Computed values

According to at 0 K, r2SCAN+rVV10, Ba2MgZnS4 in Cm has a largest clamped Pockels coefficient r of 5.83 pm/V, a clamped n³r in the best direction of 59.2 pm/V and a largest clamped n³r over the permittivity along the field of 3.06 pm/V.
At the DFT-PBEsol level, cubic Ti2MoGa in #225 shows a logarithmic mean energy of the phonons that couple of 20.7 meV and a product of λ and the phonons' mean square energy of 195 meV².
According to DFT-r2SCAN, Sr2AsCl in C2/c has a density of 3.81 g/cm³ and an energy above competing phases of -28 meV/atom.
According to DFT-r2SCAN, tetragonal BaBr2Cl4 in #139 has a formation energy of -1.26 eV per atom.
According to r2SCAN+rVV10, trigonal AgMgScCl6 in #149 has a volume of 23.6 Å³ per atom.
According to r2SCAN+rVV10, tetragonal Ag2VO4 in #121 has a volume of 14.2 Å³ per atom.
At the Boltzmann equation in r2SCAN level, orthorhombic platinic oxide (PtO2) in #62 (temperature: 300) shows a mean lattice thermal conductivity in r2SCAN at 300 K of 132.6 W/(m K).
At the DFT-r2SCAN level, orthorhombic Ca2Pd2Hg in #71 shows a mean absorption of a small sphere in water from 700 to 1350 nm of 8.8 μm² per μm³ and a mean absorption of a small sphere in water from 400 to 700 nm of 27.6 μm² per μm³.
According to DFT-r2SCAN, trigonal BaMn2Sb2 in #164 has a density-of-states mass of the electrons of 1.81 mₑ, an electron mass in the lightest direction of 0.56 mₑ, an electron mass in the heaviest direction of 1.20 mₑ, an electrons' distance to the next band at their edge of 1.05 eV, a density-of-states mass of the holes of 0.87 mₑ and a hole mass in the lightest direction of 0.32 mₑ.
At the DFT-r2SCAN level, cubic RhPS in #198 shows an electronic permittivity of 15.66, a lowest optical vibration at Γ of 168 cm⁻¹, a highest vibration at Γ, with the longitudinal shift of 473 cm⁻¹ and a polar coupling factor 1/ε∞ − 1/ε0 of 0.0093.
At the DFT-r2SCAN level, monoclinic HfMoRh2Ge2 in #11 shows a density of 11.18 g/cm³, an energy above competing phases of 51 meV/atom, a cohesive energy of 5.74 eV/atom and a states at Fermi level of 0.49 per eV per atom.
According to r2SCAN, of the electrons alone, at long wavelengths, tetragonal La2CdO2Se2 in #137 has a refractive index of 2.436 and a birefringence of 0.082.
According to a calculation of effective masses (r2SCAN on HSE06's structure, without spin-orbit coupling), wolframite-type indium orthotantalate has a mean hole mass of 2.92 mₑ, a density-of-states mass of the electrons of 1.90 mₑ, an electron mass in the lightest direction of 0.73 mₑ, an electron mass in the heaviest direction of 2.20 mₑ, an electrons' distance to the next band at their edge of 0.54 eV and a density-of-states mass of the holes of 4.31 mₑ.
At the DFT-HSE06 level, monoclinic Bi2O2(C4O4) in #12 shows a calculated least direct gap of 3.42 eV.
According to Boltzmann equation in PET-MAD, on a structure that the potential relaxed and DFT didn't, orthorhombic BaHfAlP3 in #63 (temperature: 300) has a share of the lattice thermal conductivity that is tunnelling between modes at 300 K by the Boltzmann equation in a learned potential of 3 %, a share of the heat-carrying phonons' scattering that is by four-phonon collisions at 300 K by the Boltzmann equation in a learned potential of 9 % and a free path beyond which half of the heat is carried at 300 K by the Boltzmann equation in a learned potential of 30.0 nm.
At the DFT-r2SCAN level, Al3PS3 in Pm shows a formation energy of -1.08 eV per atom.